compound  space group  case  functional  computed maximum bandgap in the neighbourhood of the Fermi energy [eV]  computed E_LUMO − E_HOMO [eV]  total magnetization of the cell [μ_B]  maximum site-projected spin moment [μ_B]
BMg₃N₃  P6₃/mmc  substitutional palladium impurity at the magnesium site (PdMg) (3-fold site), substituted fraction x = 1/24  HSE06  1.392  1.392  2  0.944